First-principles data

Task: estimate the HSE06 result for O8TiZn6 (Fm-3m, no. 225).
Answer: calculated direct gap E_g,dir 3.299 eV

Task: estimate the HISS result for CrNb5 (Cmmm, no. 65) (pressure: 20 GPa).
Answer: calculated band gap E_g 0.0 eV

Q: What does optB88-vdW give for PdTa (P4/nmm, no. 129)?
A: The volume is 17 Å³ per atom.

Q: What does MACE-MPA-0 (machine-learned potential) give for InAl7N5P3 (Pm)?
A: The ΔH_f is -0.8 eV per atom.